| crystal | symmetry | functional | remark | density of states within about 0.2 eV of the Fermi level [states/eV per atom] |
|---|---|---|---|---|
| Cs₂AuBiBr₆ | P4/mmm | revPBE | doubtful | 0.147 |